DFT results

Task: estimate the HSE06-D3(BJ)//r²SCAN+rVV10 result for the etch step (*CH2)(*O)2SiF + H(g) → (*CH2)(*O)SiHF + *O• (H• breaking the Si-O back bond, from the Si side; CH2 in place of one of the site's O neighbours) on hydroxylated α-cristobalite SiO₂(101) (4.9 OH/nm², single silanols) (1.63 nm² cell) (remark: not checked against measurements).
Answer: adsorption energy E_ads before reaction (negative = exothermic) -0.03 eV, E_rxn (product minus isolated reactants) 2.06 eV and reaction energy ΔE at the best site identified (product minus isolated reactants) 2.00 eV

Q: What does rev-vdW-DF2//r²SCAN+rVV10 give for the reaction Fe(CO)5 → Fe(CO)4* + CO (neutral ligand's displacement) on hydroxylated monoclinic HfO2(-111), with 2.3 terminal OH and 2.3 bridging OH per nm² (1.31 nm² cell) (remark: not checked against measurements)?
A: The E_ads before reaction (negative = bound) is -0.63 eV, the energy of reaction between isolated reactants and isolated products is 0.78 eV, the energy of the separated products relative to the separated reactants, at the best site found is 0.53 eV, the reaction energy from separated reactants to adsorbed products, before desorption is 0.25 eV and the desorption energy of the gaseous product is 0.53 eV.

Q: What does HSE06-D3(BJ)//r²SCAN+rVV10 with a ωB97M-V cluster correction give for the reaction N-GaMe2* + N2H4 → N-GaMe(NHNH2)* + CH4 (co-reactant's ligand exchange; following N-H* + GaMe3 → N-GaMe2* + CH4; the grafted Ga is bonded to one N and one NH2 of the surface) on β-Si₃N₄(0001) terminated with 6.0 NH₂ and 6.0 NH groups per nm² (1.50 nm² cell) (remark: not checked against measurements)?
A: The adsorption energy E_ads of the reactant (negative = exothermic) is -0.53 eV, the E(separated products) − E(separated reactants) is -0.62 eV, the reaction energy from isolated reactants to adsorbed products (before desorption) is -0.80 eV and the desorption energy of the gas-phase product is 0.18 eV.

Q: What does rev-vdW-DF2//r²SCAN+rVV10 give for the etch step F2(g) → 2 F (together on the site's own Ge), with the surface's Ge-Ge (the named bond) and Ge-F parted, and Ge-F formed (the first reaction of F2 near the Ge-Ge back bond of (*Ge)(*GeH)2GeF) on slab of Ge(110) whose top-layer atoms are each capped with one H (1.36 nm² cell) (remark: not checked against measurements)?
A: The adsorption energy E_ads before reaction (negative = exothermic) is -0.18 eV and the E_rxn (product minus isolated reactants) is -5.90 eV.

Q: What does ωB97M-V//r²SCAN+rVV10 give for the reaction O-WCl4* + H2O → O-WCl3(OH)* + HCl (co-reactant's ligand exchange; following O-H* + WCl5 → O-WCl4* + HCl; the grafted W is bonded to one O of the surface) on (0001)-oriented α-Al₂O₃ with a hydroxylated surface, 15.3 bridge-bonded OH per nm² (1.37 nm² cell) (remark: not checked against measurements)?
A: The E_ads before reaction (negative = bound) is -0.71 eV, the energy of reaction between isolated reactants and isolated products is 0.23 eV, the energy of the separated products relative to the separated reactants, at the best site found is 0.07 eV, the reaction energy from separated reactants to adsorbed products, before desorption is -0.24 eV and the desorption energy of the gaseous product is 0.46 eV.

Task: estimate the rev-vdW-DF2//r²SCAN+rVV10 result for the reaction Si-H* + Zr(NMe2)4 → Si-Zr(NMe2)3* + HNMe2 (ligand exchange on a hydrogen-ended surface) on silicon (111) surface with one Si–H bond per top-layer atom (1.15 nm² cell) (remark: not checked against measurements).
Answer: adsorption energy E_ads of the reactant (negative = exothermic) -0.65 eV, E(separated products) − E(separated reactants) -0.27 eV, reaction energy from isolated reactants to adsorbed products (before desorption) -0.57 eV and desorption energy of the gas-phase product 0.30 eV

Q: What does rev-vdW-DF2//r²SCAN+rVV10 give for the reaction AsH3(g) + Cl* → AsH2* + HCl(g) (exchange with a surface group; the molecule's H atom bonds to the surface group's Cl atom, and the rest of the molecule stays on the surface) at a surface In atom on otherwise clean InP(111)A-2×2 (a neighbouring P bears H, 1.80 nm² cell) (remark: not checked against measurements)?
A: The E_ads before reaction (negative = bound) is -0.45 eV, the energy of reaction between isolated reactants and isolated products is 0.87 eV, the reaction energy from separated reactants to adsorbed products, before desorption is 0.47 eV and the desorption energy of the gaseous product is 0.40 eV.